1. hydroxylated α-Al<sub>2</sub>O<sub>3</sub>(0001) surface with 15.3 bridging OH groups per nm², C atom (in a molecule with no bond to the surface; bonded to H and 2 C) of intact adsorbed 2,2,6,6-tetramethyl-3,5-heptanedione (enol), surface coverage 0.73 nm⁻²: PBEsol ΔSCF on r2SCAN+rVV10 geometries (remark: its lab check passed, but had no case like this) core-level C 1s binding energy (from the vacuum level of the adsorbate-free surface, calibrated to one measured line) 289.45 eV